Computed values

MoO$_{2}$Cl$_{2}$ on clean Rh(111), undissociated, 1.01 molecules/nm²; r2SCAN+rVV10 (remark: at best metastable, as a reacted form is lower in r2SCAN+rVV10); length of the shortest adsorbate-to-surface Mo-Rh bond 2.63 Å; length of the shortest adsorbate-to-surface Cl-Rh bond 2.37 Å; length of the shortest adsorbate-to-surface O-Rh bond 2.07 Å; largest adsorption-induced change in Mo-Cl bond length 0.244 Å; largest adsorption-induced change in Mo-O bond length 0.091 Å